tetragonal niobium(IV) selenide (NbSe$_2$) (P4$_2$/mnm, no. 136)
functional: AM05
density of states within about 0.2 eV of the Fermi level: 0.581 states/eV per atom

Ni7Ge4 (Imm2)
functional: r2SCAN
formation energy: -0.26 eV/atom

cubic FeKO$_3$ (Pm$\bar{3}$m, no. 221), parallel spins
functional: PBEsol+SOC
density of states within about 0.4 eV of the Fermi level: 0.440 states/eV per atom
largest spin moment on one atom: 2.506 μB
largest orbital moment on one atom, in size: 0.005 μB

monoclinic C$_6$H$_4$BClF$_3$NO$_2$ (C2/c, no. 15)
functional: LDA
hole mass (harmonic mean over directions): 6.893 m_e